Simulation summary

Formula, Space group, System, Theory, Result
ordered HfNbS2.5Te1.5, Pm, "arsenic replacing tellurium (As_Te) (site 3 of 3), substitution level 1/6", rev-vdW-DF2, density of states within about 0.4 eV of the Fermi level 0.450 states/eV per atom
Al2CuSe4, P-42m, "neutral selenium monovacancy (V_Se), simulation box of 28 atoms", r2SCAN+SOC, density of states within about 0.4 eV of the Fermi level 0.474 states/eV per atom
B8MgTa3, P6/mmm, "silver replacing magnesium (Ag_Mg), substitution level 1/4", hybrid DFT (HSE06), density of states within about 0.4 eV of the Fermi level 0.215 states/eV per atom
keithconnite (Pd20Te7), -, "cobalt replacing palladium (Co_Pd) (site 1 of 4), substitution level 1/20", DFT (PBEsol), density of states within about 0.4 eV of the Fermi level 0.518 states/eV per atom; spin polarisation near the Fermi level -9.80 %; net spin moment of the cell 0.806 μB; largest spin moment on one atom 0.753 μB